Simulation summary

| Compound | Symmetry | System | Functional | Remark | Result |
|---|---|---|---|---|---|
| CaCu₂Ga | R3̄m, #166 | - | TM | - | formation energy per atom -0.21 eV atom⁻¹ |
| C₄H₁₂Br₄FeP | F4̄3m, #216 | at p = 0.5 GPa | rVV10 | - | electron effective mass 8.60 m_0 |
| C₁₀H₁₆N₂O₂ | P1̄, #2 | at p = 1.5 GPa | HISS | - | computed smallest direct gap 4.475 eV |
| CGeSi₈ | Cm, #8 | - | DFT-PBEsol | - | computed band gap E_g 0.00 eV |
| Rh₈Ru | I4/mmm, #139 | (001) in-plane biaxial strain of +2%, no out-of-plane cell relaxation | DFT-r2SCAN | - | mean NN distance 2.695 Å; shortest Rh–X distance (X in the first shell) 2.686 Å; longest center-to-vertex distance in the Rh coordination polyhedron 2.779 Å |
| C₂CrMo₂ | R3̄m, #166 | - | DFT-PBEsol | - | net magnetic moment μ 0.22 μB per atom |
| Au₂LaLi₂ | I4/mmm, #139 | (001) biaxial strain, ε = -1.6% | DFT-r2SCAN | - | cell parameter a 3.949 Å; lattice parameter c 13.37 Å; volumetric mass density 8.708 g/cm^3; mean NN distance 2.804 Å; shortest Li–X distance (X in the first shell) 2.715 Å; longest center-to-vertex distance in the Li coordination polyhedron 2.792 Å |
| C5H16N2O10P2 | P-1 | at 2 GPa | HSE06+D3(BJ) | doubtful | hole effective mass m_h* harmonically averaged over directions 5.244 m_0 |
| N₂Sn₃Ta₂Zr₃ | Fmmm, #69 | - | DFT-HSE06 | - | computed band gap E_g 0.00 eV |
| Br₁₀Cl₂Cs₃Ir₂Rb | Pmm2, #25 | at p = 8 GPa | DFT-r2SCAN | - | longest center-to-vertex distance in the Cs coordination polyhedron 3.482 Å; relative change in volume ΔV/V_0 -23.12 % |
| PbSe₂Sn | P2₁/m, #11 | - | GW (G₀W₀@HSE06) | - | computed band gap E_g 0.93 eV |
| Mn2Fe3Co3 | R-3m | - | DFT-r2SCAN | - | electronic density of states near the Fermi level (within about 0.2 eV) 0.613 states/eV per atom; spin polarisation near the Fermi level -46.95 %; largest single-site spin moment (m_max) 3.395 Bohr magnetons |
| Pd₅Pt₂ | C2/m, #12 | (001) biaxial strain, ε = +1% | EAM (force field) | - | cell volume per atom 14.7 Å^3/atom |
| Hg₃S₆Se₂Zn₅ | P3m1, #156 | (0001) biaxial strain, ε = +1.6% | MACE-MPA-0 (machine-learned potential) | - | elastic strain energy 3.314 meV atom⁻¹; average in-plane normal stress (+ tensile, − compressive) 1.391 GPa |
| C4H9N7 | P21/m | - | r2SCAN+D3(BJ) | doubtful | hole effective mass m_h* harmonically averaged over directions 7.578 m_0 |
| BaHfO₈Sb₂ | C2/m, #12 | (001) biaxial strain, ε = -1.5% | DFT-r2SCAN | - | elastic strain energy 2.816 meV atom⁻¹; average in-plane normal stress (+ tensile, − compressive) -1.555 GPa |